[PBEsol on r2SCAN+rVV10 geometries] a free-standing (100) film of 6 cation layers cut from polar orthorhombic (Pca21) ZrO2, polar axis c, with 1 × (O replaced by 2 F) on each face per 26 Å² cell (remark: not checked against measurements; the bare film is only metastable): energy change from the bare film (per O replaced by 2 F, taking up HF and giving off H2O, negative if favorable) = -2.416 eV